PtPd4MnAs in P4/mmm was studied in DFT-r2SCAN (remark: metallic, and in good metals electrons carry most of the heat), where its ratio of bulk to shear moduli (K/G) equals 2.61, its longitudinal acoustic velocity equals 4.74 km/s, its transverse acoustic velocity equals 2.39 km/s, its mean acoustic wave velocity equals 2.68 km/s, its Debye temperature θ_D equals 319 K and its glass limit of κ_lat equals 0.85 W/m·K.
Rh4TiZr2As4 in Pm was studied in DFT-r2SCAN, where its Zr 4d orbital occupancy per atom equals 3.0, its zirconium 4d band centre (filled states only, Fermi level at zero) equals -2.82 eV, its Ti 3d orbital occupancy per atom equals 2.9, its titanium 3d band centre (filled states only, Fermi level at zero) equals -1.98 eV, its Rh 4d orbital occupancy per atom equals 8.3 and its rhodium 4d band centre (filled states only, Fermi level at zero) equals -3.01 eV.
Within DFT-r2SCAN, Rh2Ca3Si4 in C2/m is found to have a real part ε_1 of the complex permittivity for 633 nm light of 2.0 and an ε_2 at 633 nm of 15.
Mn2NiCuN in P4/mmm was studied in DFT-r2SCAN, where its ε_2^inter(3 eV) equals 13 and its ε_2^inter(5 eV) equals 8.5.
Within DFT-r2SCAN, Au3NaCs4 in Pmm2 is found to have a small-sphere absorption in water over the 400–700 nm range of 21 μm²/μm³ and a small-sphere absorption in water over the 700–1350 nm range of 11 μm²/μm³.
Within r2SCAN+rVV10, Sr2RaP2 in P-3m1 is found to have an ab-plane effective electron mass of 0.80 m_e and an effective electron mass in the c direction of 0.63 m_e.
Within DFT-r2SCAN, Ir2RuFe in P4/mmm is found to have a real part ε_1 of the complex permittivity for 633 nm light of -14 and an ε_2 at 633 nm of 43.
GaZn2Ir4Ge in P4/mmm was studied in DFT-r2SCAN, where its Fermi-level DOS projected onto Ir 5d orbitals (per eV per Ir atom) equals 0.20, its Fermi-level DOS projected onto Zn 3d orbitals (per eV per Zn atom) equals 0.009, its Fermi-level DOS projected onto Ga 4s orbitals (per eV per Ga atom) equals 0.035, its Fermi-level DOS projected onto Ga 4p orbitals (per eV per Ga atom) equals 0.070, its Fermi-level DOS projected onto Ge 4s orbitals (per eV per Ge atom) equals 0.041 and its Fermi-level DOS projected onto Ge 4p orbitals (per eV per Ge atom) equals 0.083.
Within DFT-r2SCAN, Y2Pd3Al9 in C2/c is found to have a formation energy of -0.7 eV/atom.
Within r2SCAN+rVV10, C12H21NO2 in Cc is found to have an energy separation between the two highest valence bands of 0.01 eV.
VLiNaBr6 in C2 was studied in r2SCAN+U+rVV10, where its μ_0M_s equals 0.049 T.
CrKBrCl2 in P4/mmm was studied in r2SCAN+U+rVV10, where its real part ε_1 of the complex permittivity for 633 nm light equals 1.0 and its ε_2 at 633 nm equals 0.21.
Within r2SCAN+U, Ra2MnCmO6 in Fm-3m is found to have a formation energy of -2.7 eV/atom.
Within DFT-r2SCAN, ZnSrBa2 in P4/mmm is found to have a free-carrier plasma frequency of 2.85 eV, a root mean square (RMS) electron velocity on the Fermi surface of 4.13 ×10⁵ m/s, a ρ_0 × λ of 26.7 ×10⁻¹⁶ Ω m², a lowest plasma frequency ω_p of 2.67 eV, a largest intraband plasma frequency of 2.93 eV and a ρλ product along the best axis of 24.7 ×10⁻¹⁶ Ω m².
Within r2SCAN+rVV10, Bi2Ge3Te6 in R-3m is found to have a Bader volume averaged over Bi sites of 26.9 Å^3, a Bader volume averaged over Ge sites of 20.3 Å^3 and a Bader volume averaged over Te sites of 36.2 Å^3.
Within r2SCAN+rVV10, Ba2SiSe4 in P21/m is found to have a hole effective mass along b of 0.24 m_e, a valence-band hole effective mass at an angle of 9° to c of 6.1 m_e and a hole mass 9° off the bc-plane normal of 7.0 m_e.
FePbTlF6 in P3 was studied in r2SCAN+U, where its formation energy relative to the convex hull equals 31 meV atom⁻¹, its theoretical density equals 6.79 g/cm3 and its formation enthalpy with spin-orbit coupling equals -2.395 eV/atom.
Within DFT-r2SCAN, Zn3Au12Ag in P4/mmm is found to have a wavelength of the reflectance dip of 510 nm and a reflectivity at the dip of 46 %.
Within r2SCAN+rVV10, Pb2(HF2)F3 in Cmcm is found to have a formation energy relative to the convex hull of 134 meV atom⁻¹, an atomisation energy per atom of 3.87 eV/atom, a theoretical density of 4.90 g/cm3 and a formation enthalpy with spin-orbit coupling of -2.160 eV/atom.
Within r2SCAN+rVV10, TlLiKCl3 in P21/m is found to have an effective mass of electrons along the crystallographic b axis of 0.78 m_e, an a-axis electron effective mass of 1.0 m_e and an effective electron mass in the c direction of 17 m_e.
AgPd2Ni in P4/mmm was studied in DFT-r2SCAN, where its D(E_F) equals 0.61 per eV per atom.
Within DFT-r2SCAN, ZnGd3O in Pm-3m is found to have a nearest-neighbour bond length d(Gd–O) of 2.39 Å and a nearest-neighbour bond length d(Gd–Zn) of 3.38 Å.
Within DFT-r2SCAN, Pt2TaTi in P4/mmm is found to have a Ti 3d orbital occupancy per atom of 2.9, a titanium 3d band centre (filled states only, Fermi level at zero) of -1.90 eV, a Ta 5d orbital occupancy per atom of 4.0, a tantalum 5d band centre (filled states only, Fermi level at zero) of -2.70 eV, a Pt 5d orbital occupancy per atom of 8.8 and a platinum 5d band centre (filled states only, Fermi level at zero) of -4.32 eV.
La2GeSe in Pmmn was studied in r2SCAN+rVV10, where its average volume per atom equals 30 Å3/atom.